We ran DD-PBE0 on HSE06 geometries on Sb_N in wurtzite GaN (charge +1, spin 1/2, about C1 symmetry, nucleus: Ga with 3 N at 1.91 to 1.94 Å and 1 Sb at 2.42 Å, 2.42 Å from the atom with the most spin) and found that its ⁶⁹Ga nuclear quadrupole coupling eQV_zz/h is 24.0 MHz and its Voronoi atomic spin population ρ is 0.030 electrons.
When the gas-phase dissociation ZrCp(OH)3⁺ → ZrCp(OH)2⁺ + OH is calculated with ωB97M-V//ωB97X-D3(BJ) (remark: not checked against measurements), the 0 K dissociation energy is 2.74 eV.